Computed values

Within RPBE on r²SCAN geometries, Pt on Ni's site in NiAl (space group Pm-3m) (remark: not checked against measurements) is found to have a solution energy (against bulk Pt and bulk Ni) of -0.53 eV.
The point defect Mo_i in B2 Ti1 (space group P6/mmm, No. 191) was studied in RPBE on r²SCAN geometries (remark: not checked against measurements; may not be converged with the cell's size; it pushes an atom of Ti off its site), where its solution energy (against bulk Mo) equals 12.40 eV.
The point defect Co_N in Mo1 N1 (space group Pnma, No. 62) (rich limits from the elemental reference phases or the onset of spontaneous vacancy formation, neglecting secondary compound phases) was studied in PBEsol on r²SCAN geometries (remark: not checked against measurements; the perfect host can distort, which makes this less sure), where its solution energy (Mo-rich, Co from bulk Co) equals 3.08 eV and its solution energy (N-rich, Co from bulk Co) equals 4.15 eV.
O at a vacancy trap on the Al sublattice of Al1 C1 Ti2 (space group P6_3/mmc, No. 194) (O coordinated by 3 Ti, vacancy formation energy included, O from H2O releasing H2, removed Al referenced to elemental Al) was studied in RPBE on rescaled r²SCAN geometries (remark: not checked against measurements), where its solution energy (without zero-point energy) equals 1.26 eV and its solution energy (with zero-point energy from r2SCAN) equals 1.04 eV.
The point defect Ni_N in Hf1 N1 (space group Fm-3m, No. 225) was studied in PBEsol on r²SCAN geometries (remark: not checked against measurements), where its solution energy (against bulk Ni and N2) equals 4.98 eV.
an Au atom inserted into amorphous Ta4N5 (largest interstitial voids as initial sites, relaxed, arithmetic mean over sites) was studied in r2SCAN (remark: not checked against measurements; a learned potential made the glass; the glass settled further at some sites), where its solution energy (against bulk Au) equals 1.01 eV.
Within r2SCAN, the point defect Ru_i in N1 Ti2 (space group P4_2/mnm, No. 136) (remark: not checked against measurements; a lower, disordered structure isn't counted) is found to have a solution energy (against bulk Ru) of 4.37 eV.
Within r²SCAN on r²SCAN+rVV10 geometries, one He atom in amorphous phase of GeS2 (lowest-energy interstitial site of one cell, centre 3.34 Å from the nearest pristine host atom, shortest contact with the host He···Ge 3.36 Å) (remark: not checked against measurements; a learned potential made the glass) is found to have a solution energy (from the free gas, negative if bound) of 0.02 eV.
One Ar atom in amorphous porous organosilicate (SiCOH) with a 2:3 molar ratio of methyl groups to silicon (Si27C18O45H54 structural model) (lowest-energy interstitial site of one cell, centre 2.85 Å from the nearest pristine host atom, shortest contact with the host Ar···H 2.89 Å) was studied in r²SCAN on r²SCAN+rVV10 geometries (remark: not checked against measurements; the glass is a bond-switching model), where its solution energy (from the free gas, negative if bound) equals -0.04 eV.
One Ne atom in organosilicate glass (SiCOH) with one methyl group to each Si (modelled as Si22C22O33H66) (at one cell's lowest site, centred 2.6 Å from the nearest atom of the undisturbed glass, closest contact Ne to H 2.62 Å) was studied in PBE0-D3(BJ) on r²SCAN+rVV10 geometries (remark: not checked against measurements; the glass is a bond-switching model), where its solution energy (from the free gas, negative if bound) equals -0.07 eV.
La interstitial in a-SiBCN with 8% H (+3 charge state, Fermi level at the middle of the gap, averaged over supercells using the most stable site in each) was studied in HSE06 on r²SCAN geometries (remark: not checked against measurements; the glass is a bond-switching model; the guest binds to a flaw of the glass in some cells; the glass settled further in some cells; this method may prefer other sites), where its solution energy (against a free La atom) equals -6.09 eV.
Interstitial O in Al3Sc (space group Pm-3m) (most stable site, O next to 3 Al and 1 Sc, O taken from H2O with release of H2) was studied in RPBE on rescaled r²SCAN geometries (remark: not checked against measurements), where its solution energy (without zero-point energy) equals -0.13 eV and its solution energy (with zero-point energy from r2SCAN) equals -0.34 eV.
Within r²SCAN+rVV10 on r²SCAN geometries, an extra lithium atom in fluorosilicate glass (SiOF) with F content of 7% (+1 charge state, Fermi level at the middle of the gap, averaged over supercells using the most stable site in each) (remark: not checked against measurements; the glass is a bond-switching model) is found to have a solution energy (against bulk Li) of -2.01 eV and a solution energy (against a free Li atom) of -3.64 eV.
Within r2SCAN, H at a vacancy trap on the Au sublattice of Al2 Au1 (space group Fm-3m, No. 225) (H coordination: 4 Al, incl. E_f(V_Au) vs. elemental Au, H source: H2 gas) (remark: not checked against measurements) is found to have a solution energy (without zero-point energy) of 3.20 eV and a solution energy (with zero-point energy) of 3.16 eV.
Within RPBE on rescaled r²SCAN geometries, N trapped at a vacancy of Ni in NiSi (space group Pnma) (N next to 3 Si and 1 Ni, including the vacancy's formation, N taken from NH3 with release of H2, removed Ni referred to the pure element) (remark: not checked against measurements) is found to have a solution energy (without zero-point energy) of 3.17 eV and a solution energy (with zero-point energy from r2SCAN) of 2.78 eV.
B at a vacancy trap on the W sublattice of Si2 W1 (space group I4/mmm, No. 139) (4 Si and 3 W around B, counting W vacancy formation relative to pure W, B chemical potential set by its α-rhombohedral phase) was studied in RPBE on rescaled r²SCAN geometries (remark: not checked against measurements; vacancy energies converge slowly with the cell's size in this crystal), where its solution energy (without zero-point energy) equals 4.76 eV.
Within PBE0-D3(BJ) on r²SCAN+rVV10 geometries, one CO molecule in amorphous phase of SiO2 (lowest-energy interstitial site of one cell, centre 3.05 Å from the nearest pristine host atom, shortest contact with the host C···O 2.99 Å) (remark: not checked against measurements; a learned potential made the glass) is found to have a solution energy (from the free gas, negative if bound) of -0.26 eV.
Within RPBE on r²SCAN geometries, the point defect Mo_Ti in Al3 Ti1 (space group I4/mmm, No. 139) (remark: not checked against measurements) is found to have a solution energy (against bulk Mo and bulk Ti) of 0.17 eV.
Within PBE0-D3(BJ) on r²SCAN+rVV10 geometries, one Cl2 molecule in phosphosilicate glass with one P to eight Si (modelled as Si32P4O74) (at one cell's lowest site, centred 2.92 Å from the nearest atom of the undisturbed glass, closest contact Cl to O 2.89 Å) (remark: not checked against measurements; the glass is a bond-switching model) is found to have a solution energy (from the free gas, negative if bound) of -0.38 eV.
One Ne atom in fluorine-doped silicate glass (SiOF) with 7 at% F (Si36F8O68 supercell) (lowest-energy interstitial site of one cell, centre 3.03 Å from the nearest pristine host atom, shortest contact with the host Ne···F 3.03 Å) was studied in PBE0-D3(BJ) on r²SCAN+rVV10 geometries (remark: not checked against measurements; the glass is a bond-switching model), where its solution energy (from the free gas, negative if bound) equals -0.08 eV.
The point defect Ta_Al in Al2 Cu1 (space group I4/mcm, No. 140) (rich limits from the elemental reference phases or the onset of spontaneous vacancy formation, neglecting secondary compound phases) was studied in RPBE on r²SCAN geometries (remark: not checked against measurements), where its solution energy (Cu-rich, Ta from bulk Ta) equals 0.29 eV and its solution energy (Al-rich, Ta from bulk Ta) equals 0.52 eV.
One He atom in amorphous Zr2Al2O7 (at one cell's lowest site, centred 2.19 Å from the nearest atom of the undisturbed glass, closest contact He to O 2.30 Å) was studied in PBE0-D3(BJ) on r²SCAN+rVV10 geometries (remark: not checked against measurements; a learned potential made the glass), where its solution energy (from the free gas, negative if bound) equals 0.47 eV.
Within r2SCAN, an extra Bi atom in amorphous Al2O3 (charge +2, Fermi level at mid-gap, mean over cells' lowest sites) (remark: not checked against measurements; a learned potential made the glass) is found to have a solution energy (against bulk Bi) of 3.32 eV and a solution energy (against a free Bi atom) of 1.04 eV.
Within rev-vdW-DF2 on r²SCAN+rVV10 geometries, one Kr atom in hydrogenated amorphous silicon carbide (SiC:H) with 42% H (modelled as Si40C44H60) (at one cell's lowest site, centred 2.44 Å from the nearest atom of the undisturbed glass, closest contact Kr to H 2.59 Å) (remark: not checked against measurements; the glass is a bond-switching model) is found to have a solution energy (from the free gas, negative if bound) of -0.05 eV.
Within optB86b-vdW on r²SCAN geometries, the point defect Ag_Cu in Cu (space group Fm-3m, No. 225) (remark: not checked against measurements) is found to have a solution energy (against bulk Ag) of 0.46 eV.
Within r2SCAN, an Mg atom inserted into amorphous AlN (total cell charge 0, mean over cells of the lowest-energy site) (remark: not checked against measurements; a learned potential made the glass) is found to have a solution energy (against bulk Mg) of 0.82 eV and a solution energy (against a free Mg atom) of -0.89 eV.
Within r2SCAN, interstitial Cl in ZrN (space group Fm-3m) (most stable site, Cl takes a site of N and pushes that atom out, Cl next to 4 N and 6 Zr, host N displaced off the lattice sites, Cl taken from Cl2 gas) (remark: not checked against measurements; the small cell strains the interstitial, raising its energy) is found to have a solution energy (without zero-point energy) of 6.39 eV and a solution energy (with zero-point energy) of 6.44 eV.
Within r2SCAN, the point defect Ti_Ir in Ir (space group Fm-3m, No. 225) (remark: not checked against measurements) is found to have a solution energy (against bulk Ti) of -2.97 eV.
an extra Cu atom in hydrogenated amorphous carbon (a-C:H) with 36% H (charge 0, mean over cells' lowest sites) was studied in r2SCAN (remark: not checked against measurements; the glass is a bond-switching model; the glass settled further in some cells), where its solution energy (against bulk Cu) equals 1.70 eV and its solution energy (against a free Cu atom) equals -2.20 eV.
The N–vacancy complex in Hf (space group P6_3/mmc, No. 194) (N coordinated by 5 Hf, vacancy formation energy included, N referenced to gas-phase N2) was studied in r²SCAN+rVV10 on rescaled r²SCAN geometries (remark: not checked against measurements; a site further from the vacancy may bind it more), where its solution energy (without zero-point energy) equals -1.28 eV and its solution energy (with zero-point energy from r2SCAN) equals -1.27 eV.
Within PBE0-D3(BJ) on r²SCAN+rVV10 geometries, one Xe atom in organosilicate glass (SiCOH) with 25% of its bridges as Si-CH2-Si (Si32C16O48H32 model) (lowest-energy interstitial site of one cell, centre 2.97 Å from the nearest pristine host atom, shortest contact with the host Xe···H 3.07 Å) (remark: not checked against measurements; the glass is a bond-switching model) is found to have a solution energy (from the free gas, negative if bound) of -0.40 eV.
Within DD-PBE0 on r²SCAN geometries, an Li atom inserted into amorphous MgAl2O4 (+1 charge state, Fermi level at the middle of the gap, averaged over supercells using the most stable site in each) (remark: not checked against measurements; a learned potential made the glass) is found to have a solution energy (against a free Li atom) of -3.98 eV.